Calculated properties

CuAu4Sn (Pmmm); r²SCAN; ⟨q_Bader⟩(Cu): 0.42 e; ⟨q_Bader⟩(Au): -0.25 e; ⟨q_Bader⟩(Sn): 0.58 e
Mn3P2 (No. 62); r²SCAN; ⟨q_Bader⟩(Mn): 0.82 e; ⟨q_Bader⟩(P): -1.22 e
Ta2Ni9Ge (No. 123); r²SCAN; ⟨q_Bader⟩(Ta): 1.35 e; ⟨q_Bader⟩(Ni): -0.31 e; ⟨q_Bader⟩(Ge): 0.05 e
Na4Ac3PuS8 (R-3m); r2SCAN+rVV10; ⟨q_Bader⟩(Na): 0.87 e; ⟨q_Bader⟩(Ac): 2.04 e; ⟨q_Bader⟩(Pu): 1.84 e; ⟨q_Bader⟩(S): -1.43 e
C16H16Cl2N4 (No. 2); r2SCAN+rVV10; ⟨q_Bader⟩(C): 0.28 e; ⟨q_Bader⟩(H): 0.07 e; ⟨q_Bader⟩(N): -1.25 e; ⟨q_Bader⟩(Cl): -0.25 e
YTiCo2 (No. 123); r²SCAN; ⟨q_Bader⟩(Y): 1.38 e; ⟨q_Bader⟩(Ti): 1.28 e; ⟨q_Bader⟩(Co): -1.33 e
Rb2LaBiTe4 (No. 10); r2SCAN+rVV10; ⟨q_Bader⟩(Rb): 0.78 e; ⟨q_Bader⟩(La): 1.76 e; ⟨q_Bader⟩(Bi): 0.91 e; ⟨q_Bader⟩(Te): -1.06 e
SrPd7Sb2P2 (No. 12); r²SCAN; ⟨q_Bader⟩(Sr): 1.46 e; ⟨q_Bader⟩(Pd): -0.27 e; ⟨q_Bader⟩(Sb): 0.46 e; ⟨q_Bader⟩(P): -0.23 e
NbMoAl6 (No. 123); r²SCAN; ⟨q_Bader⟩(Nb): -0.61 e; ⟨q_Bader⟩(Mo): -2.14 e; ⟨q_Bader⟩(Al): 0.46 e
Sc2MgPd (No. 123); r²SCAN; ⟨q_Bader⟩(Sc): 1.33 e; ⟨q_Bader⟩(Mg): -0.25 e; ⟨q_Bader⟩(Pd): -2.40 e
LaMgIr (No. 62); r²SCAN; ⟨q_Bader⟩(La): 1.33 e; ⟨q_Bader⟩(Mg): 1.44 e; ⟨q_Bader⟩(Ir): -2.77 e
Ca2Rh3CuSb4 (No. 115); r²SCAN; ⟨q_Bader⟩(Ca): 1.45 e; ⟨q_Bader⟩(Rh): -0.88 e; ⟨q_Bader⟩(Cu): -0.08 e; ⟨q_Bader⟩(Sb): -0.04 e